DFT-PBEsol predicts that tetragonal MoNb₅ (P4/mmm) (remark: without LO-TO splitting) has a highest-frequency Γ mode without LO–TO splitting of 239 cm^-1. PET-OMat-S (machine-learned potential) gives monoclinic In₅Rh₂ (C2/m) (remark: without LO-TO splitting) a highest-frequency Γ mode without LO–TO splitting of 208 cm^-1. PET-OMat-S (machine-learned potential) predicts that tetragonal Al₃Ni₃PtCo (P4mm) (remark: without LO-TO splitting) has a highest-frequency Γ mode without LO–TO splitting of 357 cm^-1. PET-MAD-S 1.6 (machine-learned potential) gives cubic SnInAg (F4̄3m) (remark: without LO-TO splitting) a highest-frequency Γ mode without LO–TO splitting of 121 cm^-1.